Crystal; Space group; Case; Functional; Remark; Result
rutile O2Ti; P4_2/mnm, No. 136; interstitial Ag atom (Ag_{i}); DD-RSH-CAM; "a lower state may be missing; less sure for a partly filled d or f shell; the guest may have taken a host atom's site; this method missed its lab check"; "transition level above valence band (+3/+2) 1.38 eV; transition level below conduction band (+3/+2) 2.70 eV; transition level above valence band (+2/+1) 1.69 eV; transition level below conduction band (+2/+1) 2.38 eV"
the reaction Ir(EtCp)(CO)2* → Ir(CO)2* + (EtCp)* on Ir(111); -; -; rev-vdW-DF2; -; "Ir-C distance in the transition state (breaking bond) 2.39 Å; magnitude of the transition state's imaginary frequency (rigid slab) 116 cm-1; net Bader charge on the adsorbate in the transition state -0.20 e; zero-point correction to the forward barrier -0.03 eV"
gaseous ReO2Me⁺; -; doublet, cation of: methyldioxorhenium; ωB97X-D3(BJ); -; "Re-O distance (center to ligand) 1.655 Å; Re-C distance 2.025 Å; C-Re-O angle 108 degrees; O-Re-O angle 110 degrees"
amorphous Ta2O5 with 4.7×10¹⁴ OH/cm²; -; trichloro(cyclopentadienyl)hafnium adsorbed, 1.27 nm² supercell, gas pressure 10 Pa; transition-state theory on HSE06-D3(BJ)//r2SCAN+rVV10; "not checked against measurements; includes a surface proton's move; one patch of a glass that a learned potential made; the slab has a lower form"; log10 of the equilibrium fractional coverage by the intact molecule, ignoring reactions (250 °C) 0.0
amorphous multicomponent oxide with In, Ga and Zn cations in a mole ratio of 1:3:2; -; "Ga atom (neighbours O at 1.83, 1.88, 1.95 and 2.07 Å; nearest metal Ga at 2.99 Å; 1.67 Å from the defect) at an O vacancy (charge +1; the missing O was bonded to 3 Ga; nearest metals Ga at 1.7 Å, Ga at 1.7 Å, Zn at 3.1 Å, Ga at 3.3 Å and Zn at 3.3 Å)"; r²SCAN; "a learned potential made the glass; this form is never the stable one in HSE06"; "net s spin on the atom (in its PAW sphere) 0.015 electrons; net p spin on the atom (in its PAW sphere) 0.027 electrons; net d spin on the atom (in its PAW sphere) 0.013 electrons"
Si(100)-(2×1), with one Cl on each dimer atom; -; "etch step (*O)2(*SiCl)SiCl + HCl(g) → (*O)2SiCl2 + *SiHCl (HCl breaking the Si-Si dimer bond; O inserted in two of its back bonds), 1.18 nm² cell"; ωB97M-V//r2SCAN+rVV10; r2SCAN+rVV10 missed its lab check on barriers; "activation barrier (from the adsorbed state) 2.01 eV; transition-state energy (relative to the separated reactants) 1.87 eV; reverse barrier 2.78 eV; overall barrier (largest rise from any state to a later one) 2.01 eV"
short-circuited Mo(110)/Pca2_1-Hf0.5Zr0.5O2(001)/Mo(110) heterostructure; -; 8 cation planes thick, ordered alloy, bcc Mo strained to fit the film, abrupt single-domain model, polarization counted from cubic fluorite, with 1/2 O removed for each outermost cation at its top interface, polarized toward the top interface, at the interface that the polarization points away from; r2SCAN+rVV10; not checked against measurements; "areal density of contacts from the film's O to the electrode's Mo 18.9 per nm²; shortest length of contacts from the film's O to the electrode's Mo 2.07 Å; mean length of contacts from the film's O to the electrode's Mo 2.19 Å; areal density of contacts from the film's Zr to the electrode's Mo 13.9 per nm²; shortest length of contacts from the film's Zr to the electrode's Mo 2.93 Å; mean length of contacts from the film's Zr to the electrode's Mo 3.39 Å"
amorphous InGaZnO4; -; "O atom (bonded to 2 Ga and 1 Zn; 3.66 Å from the defect) at interstitial H (charge +1; as a hydroxyl; nearest metals Zn at 2.5 Å, Zn at 2.5 Å, In at 2.6 Å, Zn at 2.7 Å and Ga at 3.1 Å)"; r²SCAN; "not checked against measurements; a learned potential made the glass; includes a lasting rearrangement of the glass; without the cell's charged background, about 0.2 eV higher per unit of positive charge; with the core hole its sign may differ"; "initial-state O 1s binding-energy shift (relative to its element's mean in the defect-free film) 0.34 eV; initial-state O 1s binding-energy shift (relative to the same atom without the defect) -0.07 eV"
Pt; Fm-3m; B migration by the interstitial mechanism, path: the lowest for long-range travel; PBEsol; this method missed its lab check; "migration volume (positive if pressure raises the barrier) 2.6 Å³; slope of the migration barrier with tensile biaxial strain in the (111) plane (minimum over orientations) -259 meV/%; slope of the migration barrier with tensile biaxial strain in the (111) plane (maximum over orientations) 38 meV/%; slope of the migration barrier with tensile strain under uniaxial stress along [100] -8 meV/%"
an isolated pair of neutral Ru and Pb atoms; -; lowest electronic state found, relative to the separate atoms; scalar-relativistic LDA; "not checked against measurements; lacks spin-orbit coupling, which matters here"; "interaction energy (1.1 Å apart) 190.8 eV; interaction energy (1.2 Å apart) 123.9 eV; interaction energy (1.3 Å apart) 80.04 eV; interaction energy (1.4 Å apart) 51.14 eV; interaction energy (1.5 Å apart) 32.08 eV; interaction energy (1.6 Å apart) 19.49 eV"
amorphous multicomponent oxide with In, Ga and Zn cations in a mole ratio of 1:2:1; -; "Zn atom (bonded to 4 O; 3.59 Å from the defect) at an O vacancy (charge 0; the missing O was bonded to 3 Ga; nearest metals Ga at 1.6 Å, Ga at 1.6 Å, Ga at 2.4 Å, Ga at 3.2 Å and Zn at 3.4 Å)"; LAK on r2SCAN geometries; "such values missed their lab check; a learned potential made the glass"; quadrupole coupling C_Q of ⁶⁷Zn 12.1 MHz
tetragonal (P42/nmc) Hf0.5Zr0.5O2:Y with Y at a cation-site fraction of 12.5% and compensating V_O at an O-site fraction of 3.12%; -; -2% biaxial strain relative to the polar phase's (001) plane, lowest-energy orientation for this phase, one Hf14Zr14Y4O62 SQS cell; r2SCAN+rVV10; -; "mean Born effective charge of Y 3.97 e; mean Born effective charge of Hf 5.24 e; mean Born effective charge of Zr 5.35 e; mean Born effective charge of O -2.65 e"
an adatom of Ni on free-standing monolayer 1T-HfS2; -; -; r2SCAN+rVV10; such values missed their lab check; "transition level above valence band (+2/+1) -0.21 eV; transition level below conduction band (+2/+1) 1.84 eV; transition level relative to the vacuum level (+2/+1) -6.92 eV; transition level above valence band (+1/0) 0.45 eV; transition level below conduction band (+1/0) 1.18 eV; transition level relative to the vacuum level (+1/0) -6.26 eV"
elementary step CH3OH* + * → CH2OH* + H* on Ru(10-11); -; -; harmonic transition-state theory on r2SCAN+rVV10//rev-vdW-DF2; the same calculation in rev-vdW-DF2 missed its lab check on barriers; "log10 of the forward rate constant in s⁻¹ (200 °C) 7.9; log10 of the forward rate constant in s⁻¹ (300 °C) 8.6; log10 of the forward rate constant in s⁻¹ (400 °C) 9.0; log10 of the backward rate constant in s⁻¹ (300 °C, per site at unit coverages) 3.3; log10 of the reaction probability per collision from the gas (300 °C) -0.1"
lone potassium atom on a free-standing one-layer 1H-WS2 membrane with a small pore of two neighbouring missing S columns; -; at its adsorption site; r2SCAN+rVV10; this method missed its lab check; distance from the sheet's mid-plane 3.33 Å
aqueous [GaF4(H2O)2]⁻ ion; -; octahedral coordination, spin singlet; ωB97M-V/SMD//B3LYP-D4 with 12 explicit outer waters; -; total intrinsic atomic orbital charge on the outer waters -0.06 e